First-principles data

methylated amorphous SiO2 as a model for SiOCH, with 2.8 Si–CH3 nm⁻² and 1.4 OH nm⁻², hexamethyldisilazane adsorbed, 1.45 nm² of surface per supercell by transition-state theory on optB88-vdW//r2SCAN+rVV10 (remark: not checked against measurements; one patch of a glass that a learned potential made; the slab may have a lower form) -> activation energy for molecular desorption from the Arrhenius equation at 250 °C 1.15 eV, base-10 logarithm of the rate constant for desorption of the intact molecule in s⁻¹ at 150 °C 5.1, base-10 logarithm of the rate constant for desorption of the intact molecule in s⁻¹ at 250 °C 7.7, base-10 logarithm of the rate constant for desorption of the intact molecule in s⁻¹ at 350 °C 9.5, base-10 logarithm of the rate constant for desorption of the intact molecule in s⁻¹ at 450 °C 10.8
OH-terminated a-MoO3 (4.1 OH/nm²) as a model for molybdenum native oxide, tricarbonyl(trimethylenemethane)ruthenium adsorbed, 1.46 nm² of surface per supercell by transition-state theory on rev-vdW-DF2//r2SCAN+rVV10 (remark: not checked against measurements; one patch of a glass that a learned potential made) -> activation energy for molecular desorption from the Arrhenius equation at 250 °C 0.54 eV, base-10 logarithm of the rate constant for desorption of the intact molecule in s⁻¹ at 150 °C 10.8, base-10 logarithm of the rate constant for desorption of the intact molecule in s⁻¹ at 250 °C 12.0, base-10 logarithm of the rate constant for desorption of the intact molecule in s⁻¹ at 350 °C 12.9
hydroxylated m-ZrO2(-111) with 4.5 bridging OH/nm², tricarbonyl(trimethylenemethane)ruthenium adsorbed, 1.33 nm² of surface per supercell by transition-state theory on rev-vdW-DF2//r2SCAN+rVV10 (remark: not checked against measurements) -> activation energy for molecular desorption from the Arrhenius equation at 250 °C 0.47 eV, base-10 logarithm of the rate constant for desorption of the intact molecule in s⁻¹ at 150 °C 11.8, base-10 logarithm of the rate constant for desorption of the intact molecule in s⁻¹ at 250 °C 12.9
non-crystalline Al2O3 with 7.2 surface OH groups per square nanometer, tricarbonyl(cycloheptatriene)molybdenum adsorbed on a full inhibitor layer of bis(dimethylamino)dimethylsilane (bound by SiMe2(NMe2)2 + H* → SiC4H12N* + C2H7N; 1.8 per nm²), less one molecule per cell,, 1.11 nm² of surface per supercell by transition-state theory on optB88-vdW//r2SCAN+rVV10 (remark: not checked against measurements; one patch of a glass that a learned potential made; the slab has a lower form; with estimated vibrations) -> activation energy for molecular desorption from the Arrhenius equation at 250 °C 1.23 eV, base-10 logarithm of the rate constant for desorption of the intact molecule in s⁻¹ at 150 °C 4.5, base-10 logarithm of the rate constant for desorption of the intact molecule in s⁻¹ at 250 °C 7.3, base-10 logarithm of the rate constant for desorption of the intact molecule in s⁻¹ at 350 °C 9.2